First-principles data

rev-vdW-DF2 predicts that surface-bound SiHI on silicon-terminated TaSi2(10-12) has a shortest bond from adsorbate Si to surface Si of 2.44 Å, a shortest adsorbate-to-substrate Si–Ta bond distance of 2.58 Å, a shortest adsorbate-to-substrate H–Ta bond distance of 1.90 Å, a Si–H bond distance in the adsorbate of 1.78 Å and a Si–I bond distance in the adsorbate of 2.47 Å.
r2SCAN+rVV10 predicts that the reaction O(surface) + 1/2 S2(g) → S(surface) + 1/2 O2(g) on originally bare m-HfO2(-111) slab with 3.1 S atoms/nm² substituted on O sites (1.31 nm^2 surface supercell) (remark: not checked against measurements) has a cumulative average reaction energy up to this coverage, starting from zero of 1.51 eV.
DD-PBE0 on HSE06 geometries gives silicon-site gallium (Ga_{Si}) in alpha-quartz silica (P3_221) (charge +1, spin 1, about C1 symmetry, nucleus: Si with 4 O at 1.58 to 1.69 Å, 1.69 Å from the atom with the most spin, the higher in isotropic coupling's size of 2 such) (remark: HSE06, which gave the structure, may spread the hole too far; the isotropic part lacks core polarization) a Fermi-contact hyperfine coupling a for silicon-29 of 17.5 MHz and an axial component b of the ²⁹Si hyperfine tensor (A∥ = a + 2b) of -0.45 MHz.
r2SCAN + T-matrix and Boltzmann transport predicts that gallium-site zirconium (Zr_{Ga}) in indium gallium zinc oxide (ZnInGaO4) (R3m) (ordered structure, charge state +1, phonon-carrier scattering neglected, defect concentration 1×10²⁰ cm⁻³, directionally averaged) (remark: this method missed its lab check on dopants that give free carriers; the defect's scattering is probably a little low; the real, disordered material conducts heat much less well) has a lattice thermal conductivity at room temperature with a boundary scattering length of 20 nm of 5.44 W m⁻¹ K⁻¹, a lattice thermal conductivity at room temperature with a boundary scattering length of 100 nm of 9.70 W m⁻¹ K⁻¹ and a lattice thermal conductivity at room temperature with a boundary scattering length of 1000 nm of 16.6 W m⁻¹ K⁻¹.
DFT (r2SCAN) gives Al in place of Ti in a stack of (010) monoclinic HfO2 between (001) TiN electrodes (interface 1, electrode-side interfacial plane, coordination 5 N + 1 O, 9.4×10^13 cm^-2) (remark: one site in one model; only its sign was checked against measurements) an electron barrier shift (positive for an increase in effective work function) of -0.01 eV.
PBEsol (partly with r2SCAN force constants) + T-matrix and Boltzmann transport predicts that Ga on C's site in C (Fd-3m) (charge -1, no free-carrier scattering) (remark: the same calculation in r2SCAN missed its lab check on dopants that give free carriers; rough, as it's largely extrapolated to long waves) has a 300 K lattice thermal conductivity at a defect density of 1E21 cm-3 of 170 W m⁻¹ K⁻¹.
RPBE//rev-vdW-DF2 predicts that the reaction Al(C2H5)F2* → Al(C2H5)F* + F* on Al/Co-terminated CoAl(110) has an Ea from the adsorbed reactant of 0.64 eV and an energy of the activated complex relative to the reactant in the gas phase of -0.29 eV.
LAK on r2SCAN geometries gives a Zn atom (bonded to 2 O and 1 H; to 3 O without the defect; 1.51 Å from the defect) at an O vacancy holding one H (charge -1; as H on metal; the missing O was bonded to 1 In, 1 Ga and 1 Zn; nearest metals Zn at 1.5 Å, Ga at 1.6 Å, In at 2.4 Å, Ga at 3.1 Å and Zn at 3.3 Å) in amorphous In-Ga-Zn-O (In:Ga:Zn = 1:3:2) (remark: such values missed their lab check; a learned potential made the glass; the structure isn't a minimum in HSE06; metals trap two of the electrons, and in HSE06 such forms are almost never as stable as charge +1; the sign means little, as η is near 1) a ⁶⁷Zn NQCC (C_Q) of -17.6 MHz.
r2SCAN+rVV10 predicts that AsH3 adsorbed on Si0.5Ge0.5(100)-(2×1), with one H on each dimer atom (1.22 nm² cell) (remark: one random arrangement of the alloy) has a Δμ per cell on adsorption (positive for positive end outward) of 0.03 e Å, a zero-point energy correction to the adsorption energy of 0.03 eV and a ΔS_ads (harmonic, 250 °C, 1 bar) of -118 J/(mol K).
r2SCAN+rVV10 predicts that a C atom (in C5H5; bonded to H and 2 C, and to W of the surface; C-C 1.47 to 1.48 Å, C-surface W 2.37 Å; one of 2 alike) of the adsorbed product of the step RuCp2 → Ru(C5H5)* + C5H5* on bare W(110) (coverage 0.88 per nm²) (remark: the product may have lower forms) has a length of the C–H bond of 1.08 Å and a z − z(top heavy atom of the adsorbate-free surface) of 2.1 Å.
r2SCAN-D4//ωB97X-D3(BJ) predicts that the gas-phase oxidative addition WCp2 + SiH4 → WH(SiH3)Cp2 (remark: the same calculation in ωB97M-V missed its lab check on activation energies; spin-contaminated; strong spin-orbit coupling is left out) has an enthalpy of activation at 298 K (singlet pathway, from separated reactants) of 26.8 kJ mol⁻¹.
DFT-PBEsol gives wurtzite AlN containing 33.3 at.% gadolinium relative to total cations ((0001)-oriented film at -3% biaxial strain, single Al32Gd16N48 special quasirandom structure, monodomain) (remark: not checked against measurements) a piezoelectric tensor element e33 of 1.08 C/m², a piezoelectric tensor element e31 of -0.87 C/m², a piezoelectric tensor element e15 of -0.80 C/m² and an e31,f of -1.37 C/m².
PBE0-D3(BJ) gives gaseous SiF3(NHiPr) a Si-L bond length (L bound through F) of 1.578 Å, a Si-L bond length (L bound through N) of 1.667 Å, an intrinsic atomic orbital (IAO) charge of the central Si atom of 1.99 e and a net Bader charge on the Si center of 3.29 e.
DFT (r2SCAN) gives the bcc Mo(110) / 3.1 O atoms per nm² / hcp Ru(0001) junction (bottom-to-top order, 14:15 surface-cell match, maximum strain 1.4%, 11° twist between close-packed rows of successive crystals) (remark: an idealized interface) a σ_Bader(O) of -3.7 e/nm².
DFT (LDA) gives the perovskite polymorph of SrZrO3 ((001) thin film at a biaxial misfit strain of +2%, Pnma symmetry, a ≤ b in pseudocubic notation, single-domain state at 0 K, mechanically clamped) (remark: not checked against measurements) an average total (electronic + ionic) dielectric constant of 39.7, a zero-frequency dielectric constant for E ⊥ film plane of 30.7, a static dielectric constant ε0 in the a direction of 44.1, a b-axis static dielectric constant of 44.1 and a c-axis static dielectric constant of 30.7.
scalar-relativistic r2SCAN predicts that a free pair of neutral sodium and palladium atoms (spin treatment: unrestricted, state: lowest found) has a ⟨S^2⟩ at 1.1 Å separation of 0.75, a ⟨S^2⟩ at 1.2 Å separation of 0.75, a ⟨S^2⟩ at 1.3 Å separation of 0.76, a ⟨S^2⟩ at 1.4 Å separation of 0.76, a ⟨S^2⟩ at 1.5 Å separation of 0.76 and a ⟨S^2⟩ at 1.6 Å separation of 0.76.